Calculated properties

## Np2S6Zr [C2/m]
r²SCAN+rVV10 shifted to the HSE06 gap results
calculated onset above band gap: 0.10 eV
onset of direct absorption at 10 per μm: 2.08 eV
direct absorption at 589 nm: 12 per μm
efficiency of an ideal solar cell 0.5 μm thick by direct absorption: 23.0 %

## AuBaLaTe3 [P2_1/m]
r²SCAN+rVV10 shifted to the HSE06 gap results
calculated onset above band gap: 0.74 eV
onset of direct absorption at 10 per μm: 2.58 eV
direct absorption at 589 nm: 5.2 per μm
efficiency of an ideal solar cell 0.5 μm thick by direct absorption: 15.9 %

## Mn5O24P6W [P1]
r²SCAN+U shifted to the HSE06 gap results
calculated onset above band gap: 0.29 eV
onset of direct absorption at 10 per μm: 2.33 eV
direct absorption at 589 nm: 4.7 per μm
efficiency of an ideal solar cell 0.5 μm thick by direct absorption: 18.3 %

## CeCl2N2Sr2 [I4/mmm]
r²SCAN shifted to the HSE06 gap results
calculated onset above band gap: 0.38 eV
onset of direct absorption at 10 per μm: 3.44 eV
direct absorption at 589 nm: 0.00 per μm
efficiency of an ideal solar cell 0.5 μm thick by direct absorption: 4.3 %